Cu substituting for Si at the 30° Si-core basal Shockley partial in hexagonal silicon carbide (SiC) in P63mc (4H polytype, Burgers vector 1/3⟨1-100⟩, line along ⟨11-20⟩, glide plane (0001), core structure: glide set, with its core atoms paired along the line, one defect per 12.3 Å of line) was studied in r2SCAN (remark: this method missed its lab check in Si), where its binding energy to the dislocation (positive = attractive) for a mid-gap Fermi level, charge state 0 at the core and -1 in the bulk equals 2.11 eV, its segregation energy to the dislocation for charge state +1, sign chosen so that positive means attraction equals 2.96 eV, its segregation energy to the dislocation for charge state 0, sign chosen so that positive means attraction equals 2.45 eV, its segregation energy to the dislocation for charge state -1, sign chosen so that positive means attraction equals 2.06 eV and its segregation energy to the dislocation for charge state -2, sign chosen so that positive means attraction equals 1.19 eV. Substitutional Ni on the Si site at the interstitial-type Frank partial dislocation in cubic silicon (Si) in Fd-3m (Burgers vector 1/3⟨111⟩, line along ⟨110⟩, fault plane (111), core structure: 5/7 ring, with every atom fourfold, one defect per 15.4 Å of line) was studied in r2SCAN (remark: this method missed its lab check), where its binding energy to the dislocation (positive = attractive) for a mid-gap Fermi level, charge state 0 at the core and -1 in the bulk equals 1.72 eV, its segregation energy to the dislocation for charge state 0, sign chosen so that positive means attraction equals 1.69 eV and its segregation energy to the dislocation for charge state -1, sign chosen so that positive means attraction equals 1.71 eV.